trisilylamine adsorbed on dried amorphous SiO2, with strained, exposed Si and 1.4 free OH per nm², coverage 0.69 per nm², intact by rev-vdW-DF2//r2SCAN+rVV10 (remark: the same calculation in r2SCAN+rVV10 missed its lab check; one small patch, and a learned potential made the glass; the surface is metastable, as it has a lower form; at best metastable, as a reacted form is lower in r2SCAN+rVV10) → adsorption energy E_ads (negative = exothermic) -1.18 eV